Calculated properties

Crystal; Space group; Case; Method; Remark; ΔEf relative to the most stable Ni site (Co-rich limit set by E_f = 0 for a native defect) [eV]; ΔEf relative to the most stable Ni site (Si-rich limit set by E_f = 0 for a native defect) [eV]; E_f − E_f,min for Ni sites at mid-range chemical potentials [eV]
CoSi; P213; Ni on Si's site; DFT-PBEsol; "not checked against measurements; it's magnetic in only some functionals"; 0.00; 3.59; 1.55